First-principles data

When CaRhAl4 in Pmma is calculated with DFT (r2SCAN), the net magnetic moment μ is 0.0 Bohr magnetons per atom.